DFT results

At the DFT (r2SCAN) level, Mg diffusion along the Σ3 (111)[1-10] symmetric tilt grain boundary in fcc Al (remark: this method missed its lab check) shows an activation energy for migration of the Mg–vacancy pair on Al sites along [1-10] of 0.73 eV and an activation energy for migration of the Mg–vacancy pair on Al sites along [11-2] of 0.73 eV.